Computed values

| crystal | system | method | Si-C distance (bond to the leaving group) [Å] | magnitude of the imaginary frequency [cm-1] |
|---|---|---|---|---|
| second transition state in the aqueous cleavage of the Si-C bond of Si(OH)2F-CH2SiH3 (a cluster model of SiC or SiCO) by OH⁻ with N(CH3)4⁺ | 3 further explicit waters, etchant at 1 mol/L, its parts already together, associative path; at this point: Si-C breaks and H transfer | B3LYP-D4/C-PCM | 2.854 | 299 |